First-principles data

With DFT-LDA, we obtain for HgS2Sn [No. 164] a mean atomic volume of 24 Å³ per atom.

Calculations on Cd3InZn [No. 8] (on the lattice of ZnInGa3) with PET-OMAD-S (machine-learned potential) yield a lowest optical phonon frequency at Γ (imaginary shown as negative) of 47.55 cm-1.

Calculations on BaGaScTe4 [No. 111] (on the lattice of BaAlGaTe4) with r²SCAN yield a calculated Eg^dir of 2.035 eV.

Calculations on BaO8SrY4 [No. 216] with GAM yield an εs of 17.

Calculations on In3NP2 [No. 21] with HSE yield a calculated band gap of 0.2 eV.

With r²SCAN, we obtain for Ag4AlGa3Sc4 [No. 44] a mean atomic volume of 18 Å³ per atom.

Calculations on CaCsP [No. 129] (-1% biaxial strain in the (001) plane) with r2SCAN+D4 yield a lowest optical phonon frequency at Γ (imaginary shown as negative) of 52.09 cm-1, a one-third of the trace of the high-frequency dielectric tensor of 5.252, an orientationally averaged refractive index in the long-wavelength limit of 2.292 and a ne − no of -0.032.

With r²SCAN, we obtain for TaO [P4/nmm] (+2.4% uniaxial strain along [001]) an a-axis length of 2.834 Å, a c of 5.770 Å, a theoretical density of 14.11 g/cm3, a mean distance to the closest neighbouring atom of 2.178 Å, a minimum first-shell distance around Ta of 2.178 Å and a longest center-to-vertex distance in the Ta coordination polyhedron of 2.509 Å.

With DFT-LDA, we obtain for Sc4S3O3 [C2] (remark: doubtful: it includes the strain energy of another functional's geometry) a ΔHf of -2.9 eV atom⁻¹.

Calculations on Mg2HfZr3In6 [I4mm] with PET-OMAD-S (machine-learned potential) (remark: without LO-TO splitting) yield a highest optical phonon frequency at Γ of 236 cm-1.

Calculations on Co2Cu2NiPt [No. 123] (+1% biaxial strain in the (001) plane, other dimensions held) with r²SCAN yield a magnetic moment per atom of 0.8 Bohr magnetons per atom.

With vdW-DF3-opt1, we obtain for PdV [No. 123] a ΔHf of -0.2 eV atom⁻¹.